Simulation summary

Q: What does HSEsol give for Fe1 Pd3 [I4/mmm]?
A: The density of states within about 0.2 eV of the Fermi energy is 0.330 states/eV per atom, the spin polarisation in the vicinity of the Fermi level is -27.60 % and the maximum local spin moment is 3.741 Bohr magnetons.
Measurements on Fe1 Pd3 (Cu3Au type, Pm-3m) find an ordered moment of 2.73 μB (for Fe, 300 K, neutron diffraction and magnetization).

Q: What does vdW-DF-cx give for S2 Te4 Ti2 W1 [P3m1] (same cell size and shape as WMo2S2Te4)?
A: The density of states within about 0.2 eV of the Fermi energy is 0.748 states/eV per atom.

Q: What does r2SCAN+D3(BJ) give for MnS2 [Fmm2]?
A: The density of states within about 0.2 eV of the Fermi energy is 0.572 states/eV per atom, the average v_F is 2.924 10⁵ m/s, the spin polarisation in the vicinity of the Fermi level is -50.11 % and the maximum local spin moment is 2.351 Bohr magnetons.
Experiment gives MnS2 (pyrite, Pa-3) an ordered moment of 5 μB (for Mn).

Task: estimate the MGGAC result for ordered Sn0.5Ge0.5Pb4 [Imm2].
Answer: density of states within about 0.2 eV of the Fermi energy 0.199 states/eV per atom

Task: estimate the r²SCAN result for Sc2MnCo3 [Cmmm].
Answer: density of states within about 0.2 eV of the Fermi energy 0.443 states/eV per atom, spin polarisation in the vicinity of the Fermi level 21.83 % and maximum local spin moment 3.268 Bohr magnetons

Task: estimate the rev-vdW-DF2 result for FeCuSi [P63/mmc] (remark: not the ground state).
Answer: density of states within about 0.2 eV of the Fermi energy 0.655 states/eV per atom, spin polarisation in the vicinity of the Fermi level -34.38 % and maximum local spin moment 1.338 Bohr magnetons

Task: estimate the AM05 result for Co2 N1 [Pnnm].
Answer: density of states within about 0.2 eV of the Fermi energy 0.911 states/eV per atom

Q: What does WC give for ordered Ta0.5Nb0.5Pd3 [P-6m2] ((11-20) biaxial strain, ε = -1%)?
A: The density of states within about 0.2 eV of the Fermi energy is 0.537 states/eV per atom.